Simulation summary

Ir$_9$Ce$_2$La (R3m) was studied in LDA, where its E$_{form}$ equals -0.5 eV/atom. Mn$_2$HfTa$_3$Sb$_2$ (Pm) was studied in SevenNet-l3i5 (machine-learned potential), where its atomic volume equals 18 A^3/atom. A (110) film of In2TeSe (about 9 Å thick ({100} on the underlying cubic axes)) was studied in LDA, where its average DOS within approximately ±0.2 eV of the Fermi level equals 0.445 states/eV per atom. Within CHGNet 0.3.0+D3(BJ) (machine-learned potential), a 2D sheet of 1T-hafnium(IV) selenide (1-layer) is found to have a cleavage energy of 0.4 J/m2. NiRu (C2/m) was studied in GGA-PBE, where its theoretical band gap E$_g$ equals 0.0 eV. Ag on the Pd site (Ag$_{Pd}$) in PdPt$_3$Si$_4$ (Pm) (1 of 4 replaced) was studied in GGA-PBE, where its substitutional energy equals 2.0 eV. A (001) slab of indium metal (approx. thickness 13 Å, Al instead of the outermost In) was studied in WC (remark: doubtful), where its average DOS within approximately ±0.2 eV of the Fermi level equals 0.470 states/eV per atom. Within HSE06@PBE, ZnMg$_3$O$_4$(100) surface (I4/mmm) (6.4 Å thick film) is found to have an electron affinity χ of 2.3 eV. Within GGA-PBEsol, Al$_2$GaSrAs(11-20) surface (P3m1) (8.5 Å thick film) is found to have an ionization potential (IP) of 3.5 eV. The (100) surface of Ta3Ga2 (P4/mbm) (6.9 Å film) was studied in GGA-PBEsol, where its average DOS within approximately ±0.2 eV of the Fermi level equals 0.778 states/eV per atom. SnSi$_2$CGe$_2$ (Imm2) was studied in GGA-PBE, where its average DOS within approximately ±0.2 eV of the Fermi level equals 0.222 states/eV per atom. Rb$_2$FBr (P4/mbm) was studied in r²SCAN, where its E$_{form}$ equals -2.4 eV/atom. Sn$_2$Si$_3$GeN$_8$ (Pm) was studied in GGA-PBEsol, where its CBM effective mass equals 0.33 mₑ. A neutral Mo-on-W antisite defect (Mo$_{W}$) in MoWSe$_2$Te$_2$ (P-6m2) (24-atom supercell, elemental reference states) was studied in SevenNet-l3i5 (machine-learned potential) (remark: doubtful: it includes the strain energy of another functional's geometry), where its formation enthalpy equals -0.4 eV. Within GGA-PBE, a (001) slab of zincospiroffite (Zn$_2$Te$_3$O$_8$) (17.3 Å thick film) is found to have an electron affinity χ of 2.5 eV. CdSiCTe(11-20) surface (P3m1) (7.7 Å thick film) was studied in GGA-PBE (remark: doubtful: it includes the strain energy of another functional's geometry), where its E$_{surf}$ equals 0.3 J/m2.